DFT results

rVV10 gives AsNa3Sb2Sr3 in P-62m an electron effective mass of 0.11 m_e. r2SCAN+rVV10 predicts that Sb2Te3 in P21/m (remark: doubtful: the gap is so narrow that the bands may be inverted) has a harmonic mean of the directional hole effective masses of 0.207 m_e. In experiments on Sb2Te3 (trigonal, R-3m), the hole mass is 0.34 m_e (density-of-states). PBEsol predicts that NiV2O6 in C2/m has a magnetization M of 0.22 Bohr magnetons per atom. TASK gives GdCuO2 in P63/mmc (-3% biaxial strain in the (0001) plane) a magnetization M of 1.75 Bohr magnetons per atom. SCAN gives Si7C in Pmm2 (+2.4% uniaxial strain along [010]) an average volume per atom of 17.4 Å^3/atom. r2SCAN+SOC gives ordered Zn0.5Hg0.5Te in P3m1 an average volume per atom of 31.8 Å^3/atom. PET-OMat-S (machine-learned potential) predicts that La2NiCuC in P4/mmm has a G_VRH of 37.59 GPa, a VRH-averaged elastic modulus E of 98.42 GPa, an elastic stiffness c11 of 154.9 GPa, an elastic stiffness c12 of 47.74 GPa, an elastic stiffness c13 of 33.69 GPa and an elastic stiffness c33 of 242.8 GPa. r2SCAN+SOC predicts that Ti2Pt3Ga in P4/mmm (remark: doubtful) has a DOS within ~0.2 eV of EF of 0.913 states/eV per atom. HSE06 predicts that Al2CaGaSi in I4mm has a DOS within ~0.2 eV of EF of 0.367 states/eV per atom. SCAN gives LaTaAs in P4/nmm (remark: doubtful) a DOS within ~0.2 eV of EF of 0.777 states/eV per atom. PBEsol predicts that Cu2O4SiZn in C2/m (remark: without LO-TO splitting) has a top zone-centre optical mode of 763 1/cm. PBEsol+DMFT gives Heusler Co2FeGe (under uniaxial strain of +2.4% in the [110] direction, other dimensions fixed) a calculated bandgap energy of 0.00 eV.